DFT results

| Formula | Case | Functional | Distance from the S atom to its nearest neighbour, O (charge +6) [Å] | Displacement of the S atom from the lattice site (charge +6) [Å] | Distance from the S atom to its nearest neighbour, O (charge +5) [Å] | Displacement of the S atom from the lattice site (charge +5) [Å] |
|---|---|---|---|---|---|---|
| α-alumina | sulfur substituting for oxygen | DD-RSH-CAM | 1.44 | 1.41 | 1.50 | 1.40 |